V3Ir (Fm-3m), (110) surface, 10.5 Å film | optB88-vdW | electronic density of states near the Fermi level (within about 0.2 eV): 0.960 states/eV per atom
TiVAl2 (I4/mmm) | r2SCAN+SOC | electronic density of states near the Fermi level (within about 0.2 eV): 0.610 states/eV per atom
tetragonal Ag4 Ba1 Pd2(100) surface (I4/mmm), 3.5 Å thick | SG4 | electronic density of states near the Fermi level (within about 0.2 eV): 0.793 states/eV per atom
hexagonal Sc1 Zn2(10-10) surface (P63/mmc), 13.5 Å thick | r2SCAN+rVV10 | electronic density of states near the Fermi level (within about 0.2 eV): 0.780 states/eV per atom
Y5Te, (110) film, about 13 Å thick | r2SCAN | electronic density of states near the Fermi level (within about 0.2 eV): 1.294 states/eV per atom
tetragonal Cu1 Mg2 Sc3(110) surface (P4/mmm), 6.9 Å thick | r2SCAN (remark: doubtful) | electronic density of states near the Fermi level (within about 0.2 eV): 1.075 states/eV per atom
hexagonal Al1 Au1 Ca1(10-10) surface (P-62m), 18.5 Å thick | LDA | electronic density of states near the Fermi level (within about 0.2 eV): 0.527 states/eV per atom
monoclinic Ag3 Al3 Co2(010) surface (Cm), 4.3 Å thick | HSE03 | electronic density of states near the Fermi level (within about 0.2 eV): 0.272 states/eV per atom | spin polarization near EF: 10.83 % | maximum spin magnetic moment on a single atom: 2.173 μB